Q: What does r2SCAN give for Nb12WSn3 (Pmmm)?
A: The formation enthalpy is -0.19 eV atom⁻¹.

Task: estimate the r2SCAN result for MnGe (P63/mmc).
Answer: plasma energy 5.70 eV, √⟨v_F²⟩ 8.75 ×10⁵ m/s, bulk resistivity × electron mean free path 13.8 ×10⁻¹⁶ Ω m², smallest principal plasma frequency 5.22 eV, maximum Drude plasma frequency 5.93 eV and product of resistivity and electron mean free path along the most favourable axis 12.9 ×10⁻¹⁶ Ω m²

Q: What does r2SCAN give for the thallium manganese gold sulfide TlMnAuS2 (Cmme)?
A: The formation enthalpy is -0.63 eV atom⁻¹.

Task: estimate the r2SCAN result for the yttrium platinum selenide Y5PtSe4 (I4/mmm).
Answer: DOS at the Fermi level 0.53 per eV per atom